Computed values

r2SCAN run on Zr₂Cr₃Si₅ [P6₃/mmc] (remark: the magnetic order is undecided) finished: maximum atomic magnetic moment μ_max = 2.00 Bohr magnetons, saturation magnetic polarisation Js = 0.00 T, spin polarization ratio at the Fermi energy (absolute value) = 0.00 %
r2SCAN run on strontium bromide [Pbca] finished: density ρ = 4.03 g/cm³, energy relative to competing phases = -829 meV per atom, E_coh = 3.91 eV/atom; vs experimental value: SrBr2 (P4/n): density = 4216 kg/m³ (297 K), cohesive energy = 3.83 eV per atom (heats of formation)
r2SCAN run on Ca₂PdZrO₆ [C2/m] finished: calculated energy band gap = 1.3 eV
r2SCAN run on Ag2Th2N2TeSe [R3m], (11-20) surface finished: surface energy γ = 0.6 J/m²
r2SCAN+U run on Cu₂Au₂TiO₄ [P2₁/m] finished: average volume per atom = 12 Å³ per atom
r2SCAN+rVV10 run on ordered PdSe₀.₅S₀.₅ [C2/c] finished: density ρ = 7.28 g/cm³, energy relative to competing phases = 2 meV per atom, E_coh = 4.09 eV/atom
r2SCAN run on Ti₃Fe₃GaSi₂ [P6̄2m] finished: average volume per atom = 14 Å³ per atom
r2SCAN+rVV10 run on BiCuVO₆ [Pc] finished: average volume per atom = 11 Å³ per atom
r2SCAN run on Sr₄AlTaO₈ [Cmmm] finished: shear modulus = 80 GPa, Young modulus = 202 GPa
r2SCAN+U+rVV10 run on Bi2CoSnO6 [P21/c] finished: density ρ = 8.74 g/cm³, energy relative to competing phases = 41 meV per atom
r2SCAN+rVV10 run on B2SeS2 [C2] finished: average volume per atom = 17 Å³ per atom
r2SCAN+rVV10 run on HoMnPS [P3̄m1] (remark: 4f moments left out) finished: maximum atomic magnetic moment μ_max = 3.77 Bohr magnetons, saturation magnetic polarisation Js = 0.00 T, E(lowest non-FM order) − E(FM) = -421 meV per magnetic atom
r2SCAN run on (1 2 0) SrMnO₂ surface [Pna2₁] (remark: perhaps lowered by a distortion) finished: surface energy γ = 0.7 J/m²
r2SCAN run on MgPtSn₂ [Imm2] finished: density ρ = 7.71 g/cm³, energy relative to competing phases = 125 meV per atom, E_coh = 3.90 eV/atom, total DOS at the Fermi energy = 0.35 per eV per atom
r2SCAN run on (1 1 2) ZrIr₄Zn surface [P4/mmm] finished: surface energy γ = 2.5 J/m²
r2SCAN run on KAl₂SbO₆ [Pna2₁] finished: formation energy from the elements = -2.5 eV/atom
r2SCAN+rVV10 run on Pt₂O₂(SeO₃) [P2₁/m] finished: average volume per atom = 13 Å³ per atom
r2SCAN run on SrNbWTe₅ [P2₁/m] finished: average volume per atom = 31 Å³ per atom
r2SCAN run on Na₃TmSb₂ [Ia3̄] finished: formation energy from the elements = -0.8 eV/atom
r2SCAN run on Na₄InO₂F₃ [R3̄m] finished: static k value = 6
r2SCAN run on SrZnO [Cmcm] finished: density ρ = 5.72 g/cm³, energy relative to competing phases = 40 meV per atom, E_coh = 3.99 eV/atom, total DOS at the Fermi energy = 0.10 per eV per atom
r2SCAN+rVV10 run on BiAl3Te6 [P-1] finished: average volume per atom = 33 Å³ per atom
r2SCAN+rVV10 run on Cu3As [C2/m], no spin finished: formation energy from the elements = 0.0 eV/atom; vs experimental value: Cu3As (phase not stated): formation enthalpy = -2.8 kcal/mol (298 K)
r2SCAN run on ordered Hf₀.₁₂₅Ti₀.₈₇₅ [P6₃/mmc] finished: density ρ = 5.85 g/cm³, energy relative to competing phases = 92 meV per atom, E_coh = 4.81 eV/atom, total DOS at the Fermi energy = 1.18 per eV per atom